{"formula": "VNbS2Se2", "case": "nanosheet", "xc": "RPBE", "remark": "doubtful: it includes the strain energy of another functional's geometry", "energy of mixing from VSSe and NbSSe as such sheets [meV/atom]": 1.531}